1. BaPtGe [P2$_{1}$3]: r²SCAN, from the optical spectrum ħω_p (Drude) 2.43 eV
2. Sc$_{3}$Cu$_{4}$Ge$_{4}$(015) [Immm]: DFT-r2SCAN vacuum work function 4.39 eV
3. Sm$_{2}$TcAl$_{3}$ [P6$_{3}$/mmc]: DFT-r2SCAN E$_{form}$ -0.52 eV per atom
4. CuIn2Se4 [I-4], (102) surface: r²SCAN+rVV10 specific surface energy 0.52 J/m2
5. AgZnGaTe3 [Cm], temperature: 300: Boltzmann equation in PET-MAD, on a structure that the potential relaxed and DFT didn't direction-averaged lattice thermal conductivity at 300 K from the phonon BTE with a machine-learning interatomic potential 3.76 W m-1 K-1, κ$_{ph}$ at 300 K along the most thermally conductive direction, from the BTE using a machine learning potential (MLP) 3.89 W m-1 K-1, MLIP-BTE phonon thermal conductivity at 300 K, minimised over all directions 3.55 W m-1 K-1, ratio of maximum to minimum directional lattice thermal conductivity at 300 K from the Boltzmann transport equation with a machine learning interatomic potential 1.09, κ$_{L}$,avg (300 K, isotopically pure, BTE, MLIP) 3.80 W m-1 K-1, mean relative phonon linewidth at 300 K (BTE, machine-learning potential) 1.82 %
6. Sr$_{2}$Ga$_{2}$O$_{5}$ [Pbca]: DFT-r2SCAN phonon mean-free-path at a normalised accumulated thermal conductivity of 0.5 at 300 K (Peierls–Boltzmann equation, r²SCAN) 35.8 nm, four-phonon contribution to the total scattering rate of heat-carrying phonons at 300 K (BTE, r2SCAN) 12.3 %
7. YPtSb [F-43m], (111) surface: DFT-r2SCAN (remark: may be polar) specific surface energy 1.48 J/m2
8. BiInSe [Pnma]: r²SCAN+rVV10 hole effective mass in the heaviest direction 0.65 m0, energy separation to the next band at the valence band maximum 0.23 eV, minimum splitting between the top two valence bands near the VBM 0.00 eV, absolute VBM offset between spin channels 0.00 eV